Relaxed structures from a DFT study of a neutral O atom on P's site in clean InP(110)

They can include metastable forms and reference structures, such as a clean host or a free molecule. Learned potentials proposed many of the starting structures, and made any amorphous part.

A slab (H12In54OP53, net moment 1 μB), relaxed in r2SCAN+rVV10 with the first 24 atoms held:
120
Lattice="12.4857 0 0 0 11.7716 0 0 0 30" pbc="T T F"
H 0 1.01 6
H 4.162 1.01 6
H 8.324 1.01 6
H 0 6.896 6
H 4.162 6.896 6
H 8.324 6.896 6
H 2.081 3.589 6.261
H 6.243 3.589 6.261
H 10.405 3.589 6.261
H 2.081 9.475 6.261
H 6.243 9.475 6.261
H 10.405 9.475 6.261
In 0 0 7.429
In 4.162 0 7.429
In 8.324 0 7.429
P 2.081 4.414 7.429
P 6.243 4.414 7.429
P 10.405 4.414 7.429
In 0 5.886 7.429
In 4.162 5.886 7.429
In 8.324 5.886 7.429
P 2.081 10.3 7.429
P 6.243 10.3 7.429
P 10.405 10.3 7.429
P -0.001 1.38 9.543
P 4.162 1.381 9.542
P 8.324 1.381 9.542
In 2.081 2.852 9.461
In 6.243 2.854 9.465
In 10.405 2.854 9.465
P -0.001 7.269 9.541
P 4.162 7.269 9.54
P 8.324 7.267 9.543
In 2.081 8.741 9.465
In 6.244 8.74 9.465
In 10.404 8.741 9.466
P 2.08 4.318 11.555
P 6.243 4.317 11.564
P 10.405 4.317 11.564
In -0.001 5.789 11.605
In 4.162 5.787 11.602
In 8.324 5.788 11.609
P 2.081 10.203 11.564
P 6.244 10.202 11.565
P 10.403 10.201 11.567
In 4.163 11.673 11.607
In 8.324 11.674 11.607
In 12.484 11.672 11.608
In 2.08 2.848 13.639
P 4.164 1.381 13.675
P 8.324 1.382 13.675
P 12.483 1.38 13.677
In 6.244 2.853 13.657
In 10.404 2.854 13.657
P -0.001 7.265 13.675
P 4.162 7.266 13.669
P 8.324 7.263 13.681
In 2.079 8.735 13.653
In 6.245 8.735 13.656
In 10.404 8.735 13.66
P 2.08 4.319 15.722
In 4.164 5.787 15.738
P 2.08 10.206 15.74
P 6.247 10.203 15.745
In 4.165 11.67 15.744
In 8.325 11.677 15.746
In 12.481 11.671 15.748
P 6.246 4.317 15.752
P 10.402 4.316 15.751
In 8.326 5.795 15.761
In 12.482 5.791 15.75
P 10.401 10.2 15.752
P 4.166 1.375 17.819
P 8.324 1.369 17.829
P 12.479 1.377 17.824
In 2.08 2.841 17.796
In 6.247 2.85 17.844
In 10.399 2.853 17.846
P 4.163 7.287 17.796
P 8.327 7.275 17.836
P 12.483 7.271 17.819
In 2.07 8.748 17.837
In 6.249 8.751 17.847
In 10.411 8.752 17.859
In 4.168 5.801 19.841
P 2.078 4.333 19.851
P 6.24 4.304 19.94
P 10.405 4.306 19.935
In 8.326 5.788 19.899
In 12.472 5.806 19.9
P 2.075 10.2 19.934
In 4.163 11.669 19.885
In 8.331 11.652 19.891
In 12.481 11.686 19.901
P 6.24 10.173 19.966
P 10.416 10.169 19.983
In 2.084 2.871 21.936
P 4.121 7.277 21.948
P 0.005 1.419 22.011
P 4.154 1.391 21.992
P 8.354 1.391 21.967
P 0.017 7.19 22.029
P 8.323 7.229 22.022
In 6.259 2.827 22.062
In 10.419 2.916 22.106
In 2.02 8.739 22.058
In 6.243 8.708 22.11
In 10.436 8.68 22.126
O 2.197 4.415 23.391
In 4.106 5.285 23.478
In 4.153 11.243 23.632
In 8.329 11.268 23.625
In 12.484 11.265 23.647
In 8.344 5.317 23.696
In 0.283 5.449 23.983
P 6.162 4.094 24.3
P 10.471 4.115 24.334
P 2.073 10.014 24.291
P 6.245 10.035 24.303
P 10.404 10.034 24.309

A slab (H12In54OP53, net moment 1 μB), relaxed in r2SCAN+rVV10 with the first 24 atoms held:
120
Lattice="12.4857 0 0 0 11.7716 0 0 0 30" pbc="T T F"
H 0 1.01 6
H 4.162 1.01 6
H 8.324 1.01 6
H 0 6.896 6
H 4.162 6.896 6
H 8.324 6.896 6
H 2.081 3.589 6.261
H 6.243 3.589 6.261
H 10.405 3.589 6.261
H 2.081 9.475 6.261
H 6.243 9.475 6.261
H 10.405 9.475 6.261
In 0 0 7.429
In 4.162 0 7.429
In 8.324 0 7.429
P 2.081 4.414 7.429
P 6.243 4.414 7.429
P 10.405 4.414 7.429
In 0 5.886 7.429
In 4.162 5.886 7.429
In 8.324 5.886 7.429
P 2.081 10.3 7.429
P 6.243 10.3 7.429
P 10.405 10.3 7.429
P 0.001 1.382 9.543
P 4.162 1.382 9.541
P 8.323 1.382 9.543
In 2.081 2.855 9.466
In 6.243 2.855 9.466
In 10.405 2.853 9.465
P 0 7.268 9.54
P 4.162 7.265 9.545
P 8.324 7.268 9.54
In 2.082 8.739 9.463
In 6.242 8.739 9.463
In 10.405 8.741 9.465
P 2.081 4.318 11.565
P 6.243 4.318 11.565
P 10.405 4.315 11.564
In 4.162 5.788 11.613
In 8.325 5.787 11.604
In 12.484 5.787 11.604
P 2.081 10.201 11.56
P 6.243 10.201 11.56
P 10.405 10.205 11.562
In 0.001 11.674 11.609
In 4.162 11.672 11.605
In 8.323 11.674 11.609
In 2.08 8.732 13.648
In 6.244 8.732 13.648
P 0.001 1.38 13.678
P 4.162 1.38 13.671
P 8.323 1.38 13.678
In 10.405 2.849 13.655
In 2.082 2.851 13.655
In 6.242 2.851 13.655
P 4.162 7.263 13.687
P 8.328 7.265 13.671
P 12.481 7.265 13.671
In 10.405 8.744 13.656
P 2.079 4.319 15.745
P 6.245 4.319 15.745
In 8.332 5.783 15.738
In 12.478 5.783 15.738
P 2.08 10.206 15.731
P 6.244 10.206 15.731
P 10.405 10.214 15.746
In 4.162 11.676 15.743
P 10.405 4.298 15.756
In 4.162 5.784 15.765
In 0.004 11.684 15.758
In 8.32 11.684 15.758
P 0.025 1.379 17.844
P 4.162 1.39 17.811
P 8.299 1.379 17.844
P 4.162 7.282 17.834
P 8.328 7.26 17.806
P 12.481 7.26 17.806
In 2.073 8.744 17.816
In 6.251 8.744 17.816
In 10.405 8.742 17.833
In 10.405 2.824 17.852
In 2.096 2.881 17.855
In 6.228 2.881 17.855
In 8.335 5.758 19.857
In 12.474 5.758 19.857
P 2.114 10.151 19.932
P 6.209 10.151 19.932
P 10.405 10.205 19.92
In 0.028 11.656 19.907
In 4.162 11.677 19.863
In 8.295 11.655 19.908
P 2.11 4.334 19.959
P 6.213 4.334 19.959
P 10.405 4.258 19.955
In 4.162 5.895 19.954
O 4.162 7.247 21.773
P 0.051 7.289 21.901
P 8.272 7.289 21.901
P 0.03 1.354 22.022
P 4.162 1.378 21.98
P 8.294 1.354 22.022
In 2.294 8.578 21.989
In 6.029 8.578 21.989
In 10.405 8.723 22.025
In 10.405 2.803 22.114
In 2.093 2.876 22.102
In 6.23 2.877 22.102
In 4.162 5.663 23.354
In 8.342 5.417 23.572
In 12.467 5.417 23.572
In 0.037 11.141 23.602
In 8.286 11.141 23.602
In 4.162 11.207 23.583
P 2.159 4.349 24.2
P 6.165 4.349 24.2
P 2.139 9.876 24.21
P 6.185 9.876 24.209
P 10.405 4.18 24.282
P 10.405 9.956 24.265

A slab (H12In54OP53, net moment 1 μB), relaxed in r2SCAN+rVV10 with the first 24 atoms held:
120
Lattice="12.4857 0 0 0 11.7716 0 0 0 30" pbc="T T F"
H 0 1.01 6
H 4.162 1.01 6
H 8.324 1.01 6
H 0 6.896 6
H 4.162 6.896 6
H 8.324 6.896 6
H 2.081 3.589 6.261
H 6.243 3.589 6.261
H 10.405 3.589 6.261
H 2.081 9.475 6.261
H 6.243 9.475 6.261
H 10.405 9.475 6.261
In 0 0 7.429
In 4.162 0 7.429
In 8.324 0 7.429
P 2.081 4.414 7.429
P 6.243 4.414 7.429
P 10.405 4.414 7.429
In 0 5.886 7.429
In 4.162 5.886 7.429
In 8.324 5.886 7.429
P 2.081 10.3 7.429
P 6.243 10.3 7.429
P 10.405 10.3 7.429
P 0 1.384 9.54
P 4.162 1.385 9.541
P 8.324 1.382 9.54
In 2.081 2.858 9.474
In 6.244 2.855 9.465
In 10.404 2.855 9.465
P 0 7.265 9.542
P 4.161 7.265 9.542
P 8.324 7.269 9.54
In 2.081 8.737 9.463
In 6.241 8.739 9.465
In 10.406 8.739 9.465
P 2.081 4.311 11.586
P 6.247 4.317 11.564
P 10.401 4.317 11.564
In 0 5.783 11.605
In 4.161 5.783 11.605
In 8.324 5.795 11.608
P 2.081 10.203 11.558
P 6.24 10.204 11.562
P 10.407 10.204 11.562
In 0.002 11.675 11.604
In 4.16 11.675 11.603
In 8.324 11.671 11.602
P 0 1.381 13.672
P 4.162 1.381 13.672
P 8.324 1.362 13.678
In 2.081 2.849 13.692
In 6.249 2.843 13.651
In 10.399 2.843 13.651
P 0.001 7.269 13.667
P 4.16 7.269 13.666
P 8.324 7.281 13.673
In 2.081 8.742 13.65
In 6.236 8.747 13.659
In 10.412 8.747 13.659
P 6.241 4.313 15.734
P 10.407 4.313 15.734
In 0.003 5.786 15.728
In 4.159 5.786 15.728
In 8.324 5.778 15.726
P 2.081 10.206 15.743
In 8.324 11.642 15.747
P 2.081 4.318 15.797
P 6.216 10.199 15.763
P 10.432 10.199 15.763
In 0.019 11.703 15.759
In 4.143 11.703 15.759
P 0.038 1.441 17.826
P 4.124 1.441 17.826
P 8.324 1.377 17.798
In 6.246 2.851 17.831
In 10.402 2.851 17.831
P 0.034 7.21 17.83
P 4.128 7.21 17.83
P 8.324 7.255 17.796
In 2.081 8.725 17.821
In 6.22 8.693 17.837
In 10.427 8.693 17.837
In 2.081 2.997 18.007
O 2.08 4.317 19.847
In 0.191 5.627 19.838
In 3.971 5.627 19.838
In 4.166 11.663 19.829
In 8.324 11.658 19.847
In 12.481 11.663 19.829
P 6.199 4.309 19.914
P 10.448 4.309 19.914
In 8.324 5.78 19.857
P 2.081 10.182 19.91
P 6.24 10.176 19.901
P 10.408 10.176 19.901
In 2.081 3.012 21.766
P 0.036 1.447 21.862
P 4.126 1.447 21.862
P 8.324 1.378 21.936
P 0.036 7.222 21.883
P 4.126 7.222 21.883
P 8.324 7.267 21.949
In 6.244 2.852 22.041
In 10.403 2.852 22.041
In 6.213 8.711 22.022
In 10.434 8.711 22.022
In 2.081 8.737 22.059
In 0.032 11.33 23.54
In 4.13 11.33 23.54
In 4.178 5.372 23.583
In 8.324 5.369 23.606
In 12.47 5.373 23.583
In 8.324 11.236 23.576
P 2.081 4.096 24.097
P 2.081 10.069 24.247
P 6.198 10.055 24.211
P 10.45 10.055 24.211
P 6.244 4.131 24.269
P 10.404 4.132 24.269

A slab (H12In54OP53, net moment 1 μB), relaxed in r2SCAN+rVV10 with the first 24 atoms held:
120
Lattice="12.4857 0 0 0 11.7716 0 0 0 30" pbc="T T F"
H 0 1.01 6
H 4.162 1.01 6
H 8.324 1.01 6
H 0 6.896 6
H 4.162 6.896 6
H 8.324 6.896 6
H 2.081 3.589 6.261
H 6.243 3.589 6.261
H 10.405 3.589 6.261
H 2.081 9.475 6.261
H 6.243 9.475 6.261
H 10.405 9.475 6.261
In 0 0 7.429
In 4.162 0 7.429
In 8.324 0 7.429
P 2.081 4.414 7.429
P 6.243 4.414 7.429
P 10.405 4.414 7.429
In 0 5.886 7.429
In 4.162 5.886 7.429
In 8.324 5.886 7.429
P 2.081 10.3 7.429
P 6.243 10.3 7.429
P 10.405 10.3 7.429
P 0.002 1.384 9.54
P 4.162 1.384 9.538
P 8.321 1.384 9.54
In 2.083 2.856 9.465
In 6.241 2.856 9.465
In 10.405 2.852 9.461
P 8.326 7.267 9.541
P 12.483 7.267 9.541
In 2.083 8.734 9.461
In 6.24 8.734 9.461
In 10.405 8.745 9.466
P 4.162 7.258 9.558
P 2.082 4.318 11.564
P 6.242 4.318 11.564
P 10.405 4.298 11.567
In 4.162 5.786 11.643
In 8.33 5.779 11.6
In 12.48 5.779 11.6
P 2.083 10.204 11.554
P 6.241 10.204 11.554
P 10.405 10.218 11.56
In 0.008 11.683 11.609
In 4.162 11.677 11.6
In 8.316 11.683 11.608
In 2.084 8.732 13.634
In 6.239 8.731 13.634
In 10.405 8.727 13.631
P 0.028 1.375 13.69
P 4.162 1.384 13.667
P 8.295 1.375 13.69
In 10.405 2.816 13.654
In 2.1 2.88 13.671
In 6.224 2.88 13.671
P 0.001 7.262 13.659
P 4.162 7.265 13.729
P 8.323 7.262 13.659
P 10.405 4.306 15.724
In 8.328 5.779 15.728
In 12.482 5.779 15.728
P 10.405 10.188 15.721
In 0.025 11.625 15.74
In 8.299 11.625 15.74
In 4.162 11.66 15.72
P 2.118 4.373 15.759
P 6.205 4.373 15.759
P 2.118 10.142 15.754
P 6.206 10.142 15.754
In 4.162 5.93 15.917
O 4.162 7.282 17.746
P 0.009 1.37 17.777
P 4.162 1.38 17.778
P 8.315 1.37 17.777
In 10.405 2.831 17.807
In 2.08 2.853 17.807
In 6.244 2.853 17.807
P 0.049 7.272 17.781
P 8.275 7.272 17.781
In 2.272 8.586 17.799
In 6.052 8.586 17.799
In 10.405 8.722 17.809
In 4.162 5.932 19.592
P 2.122 4.363 19.849
P 6.202 4.363 19.849
In 8.326 5.779 19.826
In 12.484 5.779 19.826
In 0.026 11.618 19.801
In 8.298 11.618 19.801
In 4.162 11.655 19.826
P 10.405 4.294 19.889
P 2.118 10.124 19.853
P 6.206 10.124 19.853
P 10.405 10.171 19.898
P 4.162 7.279 21.794
P 0.029 1.381 21.871
P 4.162 1.388 21.899
P 8.294 1.381 21.871
P 8.325 7.265 21.923
P 12.484 7.265 21.923
In 10.405 2.821 22.01
In 2.1 2.89 21.993
In 6.224 2.89 21.993
In 2.085 8.737 22.03
In 6.239 8.737 22.03
In 10.405 8.736 22.05
In 4.162 5.408 23.489
In 8.329 5.36 23.57
In 12.481 5.36 23.57
In 0.012 11.282 23.56
In 4.162 11.275 23.571
In 8.311 11.282 23.56
P 10.405 4.109 24.23
P 2.103 4.162 24.214
P 6.221 4.162 24.214
P 2.085 10.034 24.238
P 6.239 10.034 24.238
P 10.405 10.069 24.24

A slab (H12In54OP53, net moment 1 μB), relaxed in r2SCAN+rVV10 with the first 24 atoms held:
120
Lattice="12.4857 0 0 0 11.7716 0 0 0 30" pbc="T T F"
H 0 1.01 6
H 4.162 1.01 6
H 8.324 1.01 6
H 0 6.896 6
H 4.162 6.896 6
H 8.324 6.896 6
H 2.081 3.589 6.261
H 6.243 3.589 6.261
H 10.405 3.589 6.261
H 2.081 9.475 6.261
H 6.243 9.475 6.261
H 10.405 9.475 6.261
In 0 0 7.429
In 4.162 0 7.429
In 8.324 0 7.429
P 2.081 4.414 7.429
P 6.243 4.414 7.429
P 10.405 4.414 7.429
In 0 5.886 7.429
In 4.162 5.886 7.429
In 8.324 5.886 7.429
P 2.081 10.3 7.429
P 6.243 10.3 7.429
P 10.405 10.3 7.429
P 4.162 1.382 9.539
In 10.405 2.828 9.455
In 2.099 2.877 9.479
In 6.225 2.877 9.479
P 0.003 7.265 9.535
P 8.321 7.265 9.535
In 2.089 8.732 9.452
In 6.235 8.732 9.452
In 10.405 8.727 9.45
P 0.024 1.376 9.551
P 8.3 1.376 9.551
P 4.162 7.258 9.573
P 10.405 4.304 11.541
P 10.405 10.193 11.54
P 2.118 4.368 11.574
P 6.206 4.368 11.574
In 8.327 5.775 11.591
In 12.482 5.775 11.591
P 2.118 10.14 11.578
P 6.206 10.14 11.578
In 0.026 11.626 11.598
In 8.297 11.626 11.598
In 4.162 11.657 11.586
In 4.162 5.922 11.762
P 0.011 1.367 13.635
P 4.162 1.377 13.64
P 8.313 1.367 13.635
In 2.081 2.848 13.618
In 6.243 2.848 13.618
In 10.405 2.823 13.618
P 0.047 7.269 13.638
O 4.161 7.258 13.604
P 8.277 7.269 13.638
In 2.274 8.572 13.616
In 6.05 8.571 13.617
In 10.405 8.718 13.619
In 4.162 5.936 15.464
P 10.405 4.306 15.693
P 2.121 4.374 15.655
P 6.203 4.374 15.655
In 8.327 5.778 15.69
In 12.483 5.778 15.69
P 2.118 10.138 15.656
P 6.206 10.138 15.656
P 10.405 10.189 15.698
In 0.027 11.623 15.672
In 8.297 11.623 15.672
In 4.162 11.655 15.697
P 0.028 1.378 17.721
P 4.162 1.386 17.747
P 8.296 1.378 17.721
In 2.1 2.884 17.747
In 6.224 2.884 17.747
P 4.162 7.265 17.664
In 10.405 2.821 17.768
P 0.001 7.265 17.758
P 8.323 7.265 17.758
In 2.087 8.735 17.784
In 6.237 8.735 17.784
In 10.405 8.732 17.794
In 4.162 5.78 19.736
In 8.33 5.776 19.807
In 12.48 5.776 19.807
In 0.008 11.686 19.797
In 4.162 11.679 19.809
In 8.316 11.686 19.797
P 2.082 4.301 19.861
P 6.242 4.301 19.861
P 10.405 4.28 19.865
P 2.082 10.193 19.869
P 6.242 10.193 19.869
P 10.405 10.208 19.869
P 4.162 7.272 21.837
P 0.004 1.388 21.899
P 4.162 1.386 21.905
P 8.32 1.388 21.899
P 8.329 7.274 21.893
P 12.481 7.274 21.893
In 2.084 2.864 22.013
In 6.24 2.864 22.013
In 10.405 2.856 22.022
In 2.082 8.741 22.006
In 6.242 8.741 22.006
In 10.405 8.755 22.011
In 4.162 5.402 23.529
In 8.326 5.389 23.563
In 12.484 5.389 23.563
In 0.004 11.266 23.561
In 4.162 11.261 23.564
In 8.32 11.266 23.561
P 2.089 4.166 24.221
P 6.235 4.166 24.221
P 10.405 4.151 24.234
P 2.082 10.023 24.227
P 6.242 10.023 24.227
P 10.405 10.037 24.231
